Simulation summary

formula, symmetry, system, theory, remark, formation enthalpy [eV/atom]
tetragonal HfRhIn₅, P4/mmm, -, r²SCAN, -, -0.3
monoclinic Pb₆H₁₈F₂N₂Pd, C2/m, -, r2SCAN+rVV10+SOC, -, 0.1
orthorhombic Li₂MnAlO₄, Pmn2₁, -, rSCAN, -, -2.5
tetragonal Ir₃Pt₄Cu, P4/mmm, -, vdW-DF-cx, doubtful: it includes the strain energy of another functional's geometry, 0.1
PdCu4In, F-43m, -, r²SCAN, -, -0.1
Nb5Ir, Cmmm, -, MACE-MPA-0 (machine-learned potential), -, -0.2
cubic Ni₇Si, Fm3̄m, -, LDA, doubtful: it includes the strain energy of another functional's geometry, -0.2
tetragonal Co₃Al₂Si, P4/mmm, FM, LDA, doubtful: it includes the strain energy of another functional's geometry, -0.7